Simulation summary

We ran rev-vdW-DF2 on the (001) surface plane of PdTa4 in Fmmm (11.1 Å film) and found that its density of states within about 0.2 eV of the Fermi level is 0.978 states/eV per atom.
We ran DFT-HSE06 on the (10-10) surface of Sc3Cu3SiGe2 in P-62m (11.1 Å film) (remark: doubtful: it includes the strain energy of another functional's geometry) and found that its surface energy is 1.76 J/m².
We ran DFT-PBEsol on AgPd2Sr2 in P4/mbm and found that its density of states within about 0.4 eV of the Fermi level is 0.448 states/eV per atom.
When a neutral Br vacancy in K3OBr in P4/mbm (30-atom cell, from the pure elements) is calculated with r2SCAN+D4, the formation energy is 4.66 eV.
When N substituting for O (next to 1 Sc and 2 Ta) in ScTaO4 in P21/c (1 in 24) is calculated with DFT-r2SCAN, the net spin moment of the cell is 1 μB and the largest spin moment on one atom is 0.539 μB.
We ran EV93 on the (110) surface plane of Cs2F6FeRb in Fm-3m (13.0 Å film) and found that its ionization energy is 4.70 eV.
When BaGa3InMg in P3m1 is calculated with DFT (LDA) (remark: doubtful: it includes the strain energy of another functional's geometry), the formation energy is -0.36 eV per atom.
We ran SevenNet-0 (machine-learned potential) on the (110) surface plane of F3Ir2O2 in C2/c (8.7 Å film) and found that its surface energy is 0.98 J/m².
When Fe2NNiZn in P4/mmm is calculated with DFT (LDA), the density of states within about 0.4 eV of the Fermi level is 0.733 states/eV per atom, the spin polarisation near the Fermi level is -39.67 % and the largest spin moment on one atom is 2.228 μB.
When the (010) surface of Pt3Ni2Al in Cmmm (17.4 Å film) is calculated with EAM (force field), the surface energy is 2.03 J/m².
We ran DFT (LDA) on a Ru atom occupying an Ir lattice site (Ru_Ir) (site 1 of 2) in Ir3NiSc4 in I4/mmm (1 in 12) (remark: doubtful: it includes the strain energy of another functional's geometry) and found that its substitution energy is 0.83 eV.
We ran DFT-r2SCAN on a neutral V vacancy (next to 1 Ti and 13 V) in TiV7 in R-3m (32-atom cell) and found that its density of states within about 0.4 eV of the Fermi level is 1.458 states/eV per atom.